Task: estimate the PBEsol on r2SCAN geometries result for vacancy-mediated migration of Zn in Al2 Cu1 in I4/mcm, no. 140 (on Al's site, paired with a vacancy of Al) (remark: the same calculation in r2SCAN missed its lab check).
Answer: diffusion activation energy at constant vacancy concentration 0.54 eV

Q: What does optB86b-vdW on r2SCAN geometries give for vacancy-mediated migration of Co in C1 W1 in P-6m2, no. 187 (on W's site, paired with a vacancy of W) (remark: the same calculation in r2SCAN missed its lab check)?
A: The diffusion activation energy at constant vacancy concentration is 3.15 eV.

Q: What does optB86b-vdW on r2SCAN geometries give for Mg migration by the vacancy mechanism in NiAl in Pm-3m (on Al's site, paired with a vacancy of Al) (remark: the same calculation in r2SCAN missed its lab check; an upper bound)?
A: The diffusion activation energy at constant vacancy concentration is 1.77 eV.

Task: estimate the PBEsol on r2SCAN geometries result for vacancy-mediated migration of Cu in C1 Ta2 in P-3m1, no. 164 (on Ta's site, paired with a vacancy of Ta) (remark: the same calculation in r2SCAN missed its lab check).
Answer: diffusion activation energy at constant vacancy concentration 2.17 eV